Calculated properties

V2Rh3 [Immm]
functional: HSE06
bulk modulus: 263 GPa

Mg2Sc6FeCo3 [I4mm]
functional: PBEsol
bulk modulus: 78 GPa

Cu2IrAg [Pmmm]
functional: MACE-MPA-0 (machine-learned potential)
bulk modulus: 130 GPa

Cd2Zn2SeS3 [C2]
functional: PET-OMAD-S (machine-learned potential)
bulk modulus: 65 GPa

In2Al2GaN4As [Imm2]
functional: PBEsol
bulk modulus: 132 GPa

RbMgH2F [P4/mmm]
functional: CAM-B3LYP
bulk modulus: 47 GPa

CsKRb2Mg4As4 [I4mm]
functional: HSE06
bulk modulus: 23 GPa

AgTaCl6 [R-3]
functional: PET-OMAD-S+D3(BJ) (machine-learned potential)
bulk modulus: 28 GPa

Ba2SrAs2 [P-3m1]
functional: MACE-MPA-0 (machine-learned potential)
bulk modulus: 26 GPa

Zr2Ru [P-3m1]
functional: PBEsol
bulk modulus: 152 GPa

barium indate (Ba2In2O5) [P4/mmm]
functional: PBEsol
bulk modulus: 105 GPa

Ca3Cd2 [Immm]
functional: PBEsol
bulk modulus: 29 GPa